Computed values

- decomposition of chemisorbed or physisorbed Hf(NH$_{3}$)Br$_{4}$ to surface-bound Hf(NH$_{2}$)Br$_{4}$ and H on Hf/N-terminated HfN(100): harmonic transition-state theory on RPBE//rev-vdW-DF2 (remark: a much lower path may exist) log10 k$_{f}$(200 °C) in s⁻¹ -4.7, log10 k$_{f}$(300 °C) in s⁻¹ -1.7, log10 k$_{f}$(400 °C) in s⁻¹ 0.3, log₁₀(k_−1/s⁻¹), reverse step, per site with θ = 1 for each reacting adsorbate, T = 300 °C -8.4
- the reaction Ru(EtCp)(dmpd)* → Ru(EtCp)* + dmpd* on Ru(0001) precovered with 7.5 CO per nm², 1.59 nm² cell, dmpd: 2,4-dimethylpentadienyl: r2SCAN+rVV10//rev-vdW-DF2 (remark: the same calculation in rev-vdW-DF2 missed its lab check on clean surfaces' barriers; the barrier may be too high, as the path starts above the reactants' lowest state; any barrier to entering the layer is left out; DFT didn't follow the whole path) E$_{TS}$ − E(gas-phase reactant) -0.62 eV
- amorphous In-Ga-Zn oxide (In:Ga:Zn = 4:1:1), O atom (bonded to 3 In; 2.99 Å from the defect) at an O vacancy with one H 3.5 Å away (charge -1; as H on metal; the missing O was bonded to 2 In and 1 Ga; the metals nearest to the vacant site are In at 1.7 Å, In at 1.8 Å, In at 2.1 Å, In at 3.0 Å and In at 3.6 Å): HSE06 on r2SCAN geometries (remark: such values missed their lab check; a learned potential made the glass; it may ionize in a larger cell; metals trap two of the electrons, and in HSE06 such forms are almost never as stable as charge +1) C_Q(¹⁷O) 5.91 MHz
- polar o-HfO$_{2}$ co-doped on the cation sublattice with Sc (12.5%) and Mo (6.25%), stress-free, one quasi-random Hf26Sc4Mo2O64 cell, uniform polarization reversal with oxygen crossing the cation planes, through Pbcm: r2SCAN+rVV10 mean anion travel with respect to the cation sublattice 0.720 Å, mean effective charge of an anion over its switching displacement -2.05 e
- wurtzite GaN (P6$_{3}$mc, hexagonal), Mo in an interstitial position, charge +1, spin 1/2, about C3v symmetry, nucleus: Ga with 4 N at 1.92 to 2.00 Å and 1 Mo at 2.69 Å, 2.69 Å from the atom with the most spin, mean of 3 alike: PBEsol on HSE06 geometries (remark: the isotropic part lacks core polarization) isotropic hyperfine parameter a(⁶⁹Ga) 9.30 MHz, ⁶⁹Ga anisotropic hyperfine parameter b (A∥ = a + 2b) -0.82 MHz
- clean Pt(111) surface, C atom (in C11H10Co2O5; bonded to H, C and Co, and to Pt of the surface) of the adsorbed product of the step CCTBA → CO* + C11H10Co2O5* (CCTBA dissociates at its Co-C bond), coverage 0.94 per nm²: r2SCAN ΔSCF on r2SCAN+rVV10 geometries (remark: not checked against measurements; the program warned about the relaxation's electronic state; the product may have lower forms) core-level C 1s binding-energy shift (relative to C bonded to H, C and 2 Co in gaseous CCTBA, after adding the adsorbate-free surface's work function) -0.91 eV, initial-state part of the C 1s shift (relative to C bonded to H, C and 2 Co in gaseous CCTBA, after adding the adsorbate-free surface's work function) 1.34 eV, final-state (screening) part of the C 1s shift (relative to C bonded to H, C and 2 Co in gaseous CCTBA, after adding the adsorbate-free surface's work function) -2.25 eV
- aqueous-phase rupture of the Si–H bond of Si(OH)$_{3}$-H by the OH⁻ anion, with the N(CH$_{3}$)$_{4}$⁺ cation, 3 further explicit waters, etchant at 1 mol/L, its parts already together, an alternative to the lowest path found, associative path: PBE0-D3(BJ)/SMD//B3LYP-D4 (remark: this method missed its lab check) free energy of activation ΔG$_{act}$ (25 °C, max. rise from reactants or any prior minimum) 58.3 kJ/mol
- amorphous In-Ga oxide (In:Ga = 3:1), O vacancy (charge +2): r2SCAN (remark: not checked against measurements; a learned potential made the glass; without the cell's charged background, about 0.2 eV higher per unit of positive charge; with the core hole its sign may differ; some sites aren't minima in HSE06; some sites include a lasting rearrangement of the glass) average over 35 defect sites of the mean initial-state O 1s core-level binding-energy shift of O atoms within 4 Å of the defect, relative to the same atoms without the defect 0.18 eV, initial-state O 1s binding energy shift (averaged over O atoms within 4 Å of the defect, relative to the same atoms in the defect-free structure, minimum of 35 sites) -0.11 eV, initial-state O 1s core-electron binding energy shift (ΔCEBE) from the same atoms in the defect-free host, averaged over O within 4 Å of the defect, maximum of 35 sites sampled 0.48 eV
- MgO (Fm$\bar{3}$m, cubic), O vacancy defect adjacent to Li at the Mg position, charge 0, spin 1/2, about C4v symmetry, nucleus: O with 6 Mg at 2.09 to 2.13 Å, 2.09 Å from the atom with the most spin, mean of 4 alike: DD-PBE0 on HSE06 geometries ¹⁷O isotropic hyperfine coupling constant -18.4 MHz, ¹⁷O anisotropic HFCC A$_{aniso}$ (A∥ = A$_{iso}$ + 2A_aniso) -3.35 MHz, C$_{Q}$(¹⁷O) -0.51 MHz, net spin within the atom's Voronoi cell 0.022 electrons
- dissociation of SiH$_{3}$F* into SiH$_{2}$F* and H* on the Si-terminated HfSi(210) surface (lattice parameters b < c < a): harmonic transition-state theory on optB88-vdW//rev-vdW-DF2 (remark: the same calculation in rev-vdW-DF2 missed its lab check on barriers) log10 k$_{f}$(200 °C) in s⁻¹ 10.8, log10 k$_{f}$(300 °C) in s⁻¹ 11.2, log10 k$_{f}$(400 °C) in s⁻¹ 11.5, log₁₀(k_−1/s⁻¹), reverse step, per site with θ = 1 for each reacting adsorbate, T = 300 °C 12.8, log₁₀ of the surface reaction probability per collision from the gas phase at 300 °C 0.0
- aqueous conversion of [Cd(C2H4NO2)(OH)(H2O)4] (octahedral, singlet, ligand bound by 1 amine N) to [Cd(C2H4NO2)(OH)(H2O)] (tetrahedral, singlet, ligand bound by 1 amine N and 1 carboxyl O), balanced by liquid water; ligand, in any protonation state: glycinate: r2SCAN-D4/SMD//B3LYP-D4 with no outer waters (remark: not checked against measurements) ΔG⦵ at 25 °C -17.5 kJ/mol
- VN (P$\bar{6}$m2, hexagonal), vacancy-assisted Pd migration, on V's site, paired with a vacancy of V: RPBE on r2SCAN geometries (remark: the same calculation in r2SCAN missed its lab check; a structure wasn't relaxed in its final electronic state) E$_{a}$ for diffusion at constant c$_{v}$ 2.14 eV
- fluorinated monoclinic HfO2(001), with 7.6 bridging F per nm², then modified (added HF: 0.9 per nm²), recoil ejection of HfF3 from the surface, kick along the outward normal to the group HfF3 as a whole with ligands that it shared with its neighbours, which has 4 Hf-O and 2 F-Hf bonds to the surface and whose Hf lies 1.74 Å below the highest atom, 1.06 nm² cell at 0 K, one trajectory after a recoil of 11.89 eV, the departing fragment being the kicked atoms with any ligands that hung on them, less any that have broken away: r2SCAN molecular dynamics (remark: may be off, as the trajectory didn't conserve energy well) rise of the leaving fragment at t = 218.21 fs 3.50 Å, rise of the leaving fragment at t = 300.71 fs 4.00 Å, rise of the leaving fragment at t = 419.23 fs 4.50 Å
- hexagonal La$_{2}$O$_{3}$, N at the O position adjacent to Al at the La position, charge +4, at a 4-fold site of O, C1 symmetry, atom: the defect's N, with 2 O, 1 Al and 2 La as neighbours: r2SCAN highest single-atom vibrational wavenumber with all other atoms frozen 979 cm^-1, Einstein wavenumber along the intermediate principal axis (all other atoms fixed) 744 cm^-1, Einstein wavenumber along the softest principal axis (all other atoms fixed) 355 cm^-1
- polar orthorhombic (Pca21) ZrO2 with Mg on 6.25% of the cation sites and Ta on 12.5% of the cation sites, stress-free, one quasi-random Zr26Ta4Mg2O64 cell, single domain, axis 1 the long one and 3 along the polarization as counted from fluorite: r2SCAN (remark: not checked against measurements) 33 component of the piezoelectric strain tensor d -2.1 pm/V, 31 component of the piezoelectric strain tensor d -7.0 pm/V, 32 component of the piezoelectric strain tensor d -2.5 pm/V, 15 component of the piezoelectric strain tensor d -5.1 pm/V, 24 component of the piezoelectric strain tensor d 9.0 pm/V, film piezoelectric modulus d33,f under substrate clamping, along c -4.45 pm/V
- GaInZnO$_{4}$ (R3m, rhombohedral), La at the In position, ordered model, neutral, 1e20 defects/cm³, 300 K, relaxation-time approximation: r2SCAN + T-matrix and Boltzmann transport (remark: this method missed its lab check; the real, disordered material conducts heat much less well) phonon mean free path Λ corresponding to a normalized cumulative thermal conductivity of 50% 190 nm
- Al$_{3}$Ni$_{2}$ (P$\bar{3}$m1, trigonal), vacancy-assisted Mn migration, on Al's site, paired with a vacancy of Al: r2SCAN QTAIM (Bader) net atomic charge of Mn at the saddle point 0.51 e, m_Mn at the TS 3.79 μ_B, saddle-point relaxation volume -1.0 Å3, d$_{min}$(Mn-Ni) at the TS 2.47 Å, d$_{min}$(Mn-Al) at the TS 2.71 Å
- gaseous Mn(SiH3)(CO)4, name: tetracarbonyl(silyl)manganese: PBE0-D3(BJ)//ωB97X-D3(BJ) (remark: not checked against measurements; the double hybrid and the other functionals disagree) electron affinity (vertical) 2.29 eV
- amorphous mixed oxide of indium, gallium and zinc in the atomic proportions 5:1:6, In atom (bonded to 5 O at 2.08 to 2.33 Å), defect-free, quenched sample 5: r2SCAN (remark: such values missed their lab check, which had only other elements; a learned potential made the glass) ¹¹⁵In quadrupolar coupling constant C_Q 306 MHz, quadrupolar asymmetry parameter η$_{Q}$ 0.39
- diamond-cubic Ge (Fd$\bar{3}$m, cubic), substitutional Sb dopant adjacent to a substitutional P dopant, at the measured lattice, charge 0, C3v symmetry: PBEsol average distance between the defect P and its 3 neighbouring Ge atoms in a supercell of 64 lattice sites sampled at a single k-point 2.356 Å
- cassiterite (SnO$_{2}$), Y at the Sn position, charge 0, spin 1/2, about Cs symmetry, nucleus: Sn with 6 O at 1.99 to 2.14 Å, 2.14 Å from the atom with the most spin: PBEsol on HSE06 geometries net spin within the atom's Voronoi cell -0.005 electrons
- adsorbate-free α-Al$_{2}$O$_{3}$(0001), band of the rock of CH3 bonded to Si (mixed with the antisymmetric Si-C stretch of CH3 bonded to Si; the 3rd highest in wavenumber of 4 such; one mode per cell) at the reacting site after the step SiMe3Cl → SiMe3* + Cl*, 1.4 nm² cell: PBEsol (remark: such values missed their lab check in r2SCAN+rVV10; other bonds also changed, which the equation doesn't show; the product may have lower forms) harmonic frequency ω 721 cm^-1
- thermal ALD of TaN on N-terminated ε-TaN(10-11) from Ta(CH3)3Cl2, then H2, then NH3, doses: 10 Pa for 2 s then 100 Pa for 10 s then 100 Pa for 10 s, with 5 s purges: a mean-field microkinetic model on rev-vdW-DF2 (worse than guessing on published processes) (remark: this model missed its lab check; the model lacks some of a nitride's states, so a lack of growth may be false; growth from the precursor alone may be false; the model has no sink for the precursor's carbon, so any that stays limits growth; no sign that the precursor is stable; the precursor may go on decomposing, so the real window may end far lower; the film may be impure; by-products leave only because the model's crowding weakens their binding; a dose's limit may be the assumed depth at some temperatures) ALD window upper limit (scan range 50–400 °C) 400 °C
- non-crystalline In-Ga oxide of metal composition In:Ga = 1:2, O atom (bonded to 3 In and 1 Ga; 2.67 Å from the defect) at interstitial H (charge -1; as H on metal; nearest metals Ga at 1.7 Å, In at 1.9 Å, Ga at 3.1 Å, Ga at 3.2 Å and In at 3.2 Å): HSE06 on r2SCAN geometries (remark: such values missed their lab check; a learned potential made the glass; usually not the lowest form at this charge; includes a lasting rearrangement of the glass) C_Q(¹⁷O) -1.60 MHz
- one Mo atom adsorbed on the Al(111) slab with an applied equibiaxial tensile strain of 3%: r2SCAN+rVV10 (remark: this method missed its lab check on metal adatoms; functionals disagree on its spin) ΔE$_{ads}$ from the free atom (negative = exothermic) -2.879 eV
- OH-terminated α-cristobalite SiO$_{2}$(101) with 4.9 single Si-OH groups per nm², band of the rock of CH3 bonded to Si (the higher in wavenumber of 2 such; 2 modes per cell) at the reacting site after the step O-H* + SiMe3(NEt2) → O-SiMe2(NEt2)* + CH4, 1.6 nm² cell: rev-vdW-DF2 (remark: such values missed their lab check in r2SCAN+rVV10; the product may have lower forms) mean harmonic wavenumber weighted by IR intensity 822 cm^-1
- gaseous Al(NMe3), name: (trimethylamine)aluminium: binary-encounter-Bethe (BEB) theory on G0W0 levels//ωB97X-D3(BJ) (remark: not checked against measurements) total electron ionization cross section at 8 eV 2.41 Å², total electron ionization cross section at 10 eV 3.88 Å², total electron ionization cross section at 12 eV 5.09 Å², total electron ionization cross section at 15 eV 6.74 Å², total electron ionization cross section at 20 eV 9.84 Å², total electron ionization cross section at 30 eV 13.9 Å²
- Rh(OH)Cl$_{2}$ + H$_{2}$O → Rh(OH)$_{2}$Cl + HCl (gas-phase protonolysis): PW6B95-D3(BJ)//ωB97X-D3(BJ) (remark: the same calculation in ωB97M-V missed its lab check on transition metals' reaction enthalpies; a ground state's spin is unsure) enthalpy of reaction at 298 K 47.2 kJ/mol
- AlCo (Pm$\bar{3}$m, cubic), in uniaxial strain normal to (111), lateral lattice held: r2SCAN (remark: run without spin, though a magnetic state lies lower at the highest stress) length of the most stretched Co–Al bond at 0% tensile strain 2.442 Å, length of the most stretched Co–Al bond at 1.2% tensile strain 2.471 Å, length of the most stretched Co–Al bond at 3% tensile strain 2.515 Å, length of the most stretched Co–Al bond at 6% tensile strain 2.589 Å, length of the most stretched Co–Al bond at 9% tensile strain 2.662 Å, length of the most stretched Co–Al bond at 12% tensile strain 2.735 Å
- surface reaction Si$_{3}$H$_{8}$(a) → SiH$_{3}$SiHSiH$_{3}$(a) + H(a) on the Si termination of NbSi$_{2}$(10$\bar{1}$2) in the presence of 13.7 preadsorbed Si atoms per nm², 1.53 nm² cell: RPBE//rev-vdW-DF2 (remark: the layer has a lower arrangement that the search missed; it binds differently on the clean surface) change in transition-state energy from the clean surface, with both energies relative to the gas 1.04 eV
- WC (P$\bar{6}$m2, hexagonal), Ti at the W position: RPBE on r2SCAN geometries (remark: not checked against measurements; may not be converged with the cell's size) Ti impurity formation energy, referenced to bulk Ti and bulk W 0.16 eV
- clean Co(0001) surface, F atom (bonded to 3 Co of the surface; one of 3 alike) of reacted ClF3 (split into Cl (on Co) and 3 × F (on Co)), coverage 1.19 per nm²: r2SCAN ΔSCF on r2SCAN+rVV10 geometries (remark: not checked against measurements; other products may be lower) ΔE$_{B}$(F 1s) + Φ(adsorbate-free surface), relative to the average over 3 F bonded to Cl in gaseous ClF$_{3}$ -4.43 eV, initial-state part of the F 1s shift (relative to F bonded to Cl in gaseous ClF3, a mean over 3 such atoms, after adding the adsorbate-free surface's work function) -1.27 eV, final-state (screening) part of the F 1s shift (relative to F bonded to Cl in gaseous ClF3, a mean over 3 such atoms, after adding the adsorbate-free surface's work function) -3.16 eV